Computed values

Within AM05, GaScAl<sub>2</sub>O<sub>6</sub> (space group Pmma) (Pmma atomic arrangement with 67% mixed pairs) is found to have a harmonic average of the effective mass of holes over crystal directions of 1.385 m_e.

Within DFT (r2SCAN), InGa<sub>2</sub>AlO<sub>6</sub> (space group Cm) (at 6 GPa) (remark: doubtful) is found to have a harmonic average of the effective mass of holes over crystal directions of 2.333 m_e.

SnWO<sub>5</sub> (space group I4mm) was studied in LDA+U (remark: doubtful), where its harmonic average of the effective mass of holes over crystal directions equals 1.500 m_e.

PdP<sub>2</sub> (space group C2/c) ((001)-plane biaxial strain: +1.5%) was studied in DFT-LDA (remark: doubtful: the gap is so narrow that the bands may be inverted), where its harmonic average of the effective mass of holes over crystal directions equals 0.713 m_e.

Within DFT (PBEsol), CdZnSiO<sub>4</sub> (space group Imma) is found to have a harmonic average of the effective mass of holes over crystal directions of 1.019 m_e.

Ba<sub>3</sub>CdNb<sub>2</sub>O<sub>9</sub> (space group P-3m1) was studied in DFT (PBE) (remark: doubtful), where its harmonic average of the effective mass of holes over crystal directions equals 1.192 m_e.

Zn<sub>2</sub>SnSiO<sub>6</sub> (space group R3) ((0001)-plane biaxial strain: +2%) was studied in DFT (PBE), where its harmonic average of the effective mass of holes over crystal directions equals 2.708 m_e, its strain energy per atom equals 9.553 meV atom⁻¹ and its average of the two in-plane principal stresses (tension taken as positive) equals 7.330 GPa.

Within LAK, YInGaN<sub>3</sub> (space group C2/m) (at 6 GPa) is found to have a harmonic average of the effective mass of holes over crystal directions of 0.675 m_e.

Zr<sub>3</sub>Si<sub>3</sub>N<sub>8</sub> (space group R3) was studied in DFT (PBE), where its harmonic average of the effective mass of holes over crystal directions equals 1.509 m_e.

Ge8SSe7 (space group Cm) (+1.6% biaxial strain in the (001) plane) was studied in optB88-vdW (remark: doubtful), where its harmonic average of the effective mass of holes over crystal directions equals 0.428 m_e.

Cs2NaAlCl6 (space group Fm-3m, #225) was studied in optB88-vdW (remark: doubtful), where its harmonic average of the effective mass of holes over crystal directions equals 1.644 m_e.

Within MS2, high quartz (SiO<sub>2</sub>) ((0001)-plane biaxial strain: +1.5%) (remark: doubtful) is found to have a harmonic average of the effective mass of holes over crystal directions of 2.514 m_e.

monoclinic WO<sub>3</sub> (space group P2<sub>1</sub>/c) (under uniaxial strain of -1.6% in the [001] direction) was studied in revTPSS (remark: doubtful: the cells may differ in a second way, such as a distortion that only some of them made, so their differences needn't come from the stated change), where its harmonic average of the effective mass of holes over crystal directions equals 1.728 m_e.

Within DFT (PBEsol), tetragonal SrSnO3 (space group I4/mcm) (-1.5% biaxial strain in the (100) plane) (remark: doubtful) is found to have a harmonic average of the effective mass of holes over crystal directions of 1.875 m_e.

cubic Ca<sub>3</sub>PCl<sub>3</sub> (lattice parameters set to Ca<sub>3</sub>AsCl<sub>3</sub> values) was studied in PBE+D3, where its harmonic average of the effective mass of holes over crystal directions equals 0.456 m_e.

Within WC, GaAlO3 (space group R3m) (+1.6% biaxial strain in the (11-20) plane, other dimensions held) is found to have a harmonic average of the effective mass of holes over crystal directions of 0.730 m_e.

CdZn<sub>2</sub>In<sub>2</sub>O<sub>6</sub> (space group R3m) was studied in DFT (PBE), where its harmonic average of the effective mass of holes over crystal directions equals 1.177 m_e.

Within DFT (r2SCAN), Ba<sub>2</sub>CaWO<sub>6</sub> (space group I4/m) ((110)-plane biaxial strain: -4.5%) (remark: doubtful) is found to have a harmonic average of the effective mass of holes over crystal directions of 2.564 m_e.

matlockite PbFCl was studied in DFT (PBE) (remark: doubtful), where its harmonic average of the effective mass of holes over crystal directions equals 0.951 m_e.

Within DFT (PBE), calcite CaCO<sub>3</sub> ((0001)-plane biaxial strain: +0.8%) is found to have a harmonic average of the effective mass of holes over crystal directions of 2.518 m_e.

Within PBEsol+D3(BJ), Mg<sub>2</sub>SSe (space group R-3m) ((11-20)-plane biaxial strain: -2.4%) is found to have a harmonic average of the effective mass of holes over crystal directions of 0.394 m_e, a strain energy per atom of 10.82 meV atom⁻¹ and an average of the two in-plane principal stresses (tension taken as positive) of -4.196 GPa.

Pb<sub>2</sub>SSe (space group P-4m2) was studied in DFT (PBE) (remark: doubtful), where its harmonic average of the effective mass of holes over crystal directions equals 0.575 m_e.

BN (space group P-6m2) ((0001)-plane biaxial strain: +1.5%) was studied in DFT-LDA (remark: doubtful), where its harmonic average of the effective mass of holes over crystal directions equals 0.899 m_e.

CuAu-ordered GaAlAs<sub>2</sub> (space group P-4m2) ((001)-plane biaxial strain: -1%) was studied in PBEsol+D3, where its harmonic average of the effective mass of holes over crystal directions equals 0.133 m_e.

Within DFT (PBE), CdZnTe<sub>2</sub> (space group P3m1) ((0001)-plane biaxial strain: +1.5%) is found to have a harmonic average of the effective mass of holes over crystal directions of 0.163 m_e, a strain energy per atom of 2.961 meV atom⁻¹ and an average of the two in-plane principal stresses (tension taken as positive) of 1.052 GPa.

InGaAlP<sub>3</sub> (space group P3m1) was studied in DFT (PBEsol), where its harmonic average of the effective mass of holes over crystal directions equals 0.237 m_e.

Within DFT (PBEsol), YScTa2O8 (space group Cm) is found to have a harmonic average of the effective mass of holes over crystal directions of 2.703 m_e.

Within DFT (PBEsol), CsKBrI (space group P4mm) (remark: doubtful) is found to have a harmonic average of the effective mass of holes over crystal directions of 1.393 m_e.

GaAl<sub>2</sub>PAs<sub>2</sub> (space group Cm) ((001)-plane biaxial strain: -1.5%) was studied in AM05, where its harmonic average of the effective mass of holes over crystal directions equals 0.234 m_e.

GaAl3O6 (space group R3) (+1.5% biaxial strain in the (11-20) plane, other dimensions held) was studied in DFT (PBEsol) (remark: doubtful), where its harmonic average of the effective mass of holes over crystal directions equals 1.686 m_e.

GeSi<sub>2</sub>O<sub>6</sub> (space group C222) (+1.6% (010) biaxial strain, out-of-plane dimension fixed) was studied in DFT (PBEsol) (remark: doubtful), where its harmonic average of the effective mass of holes over crystal directions equals 2.840 m_e.

ZrSiO<sub>4</sub> (space group I4<sub>1</sub>/amd) ((100)-plane biaxial strain: +1.5%) was studied in DFT (PBE), where its harmonic average of the effective mass of holes over crystal directions equals 2.439 m_e, its strain energy per atom equals 7.281 meV atom⁻¹ and its average of the two in-plane principal stresses (tension taken as positive) equals 6.851 GPa.